First-principles data

According to DFT-PBEsol, a neutral Cd vacancy in MgCdZn2O4 in I-42m (32-atom cell) has a cell spin magnetic moment of 2 μ_B and a highest spin magnetic moment among all atomic sites of 0.366 μ_B.